First-principles data

According to PBEsol, Cu2ZrP2 (No. 164) (-1.2% axial strain in the [0001] direction) has a unit-cell edge length a of 3.784 Å, a cell parameter along the c axis of 6.011 Å, a ρ_calc of 6.243 g/cm3, an average nearest-neighbor distance of 2.349 Å, a minimum first-shell coordination distance d_min of Cu of 2.270 Å and a maximum distance from Cu to its first-shell neighbors of 2.353 Å.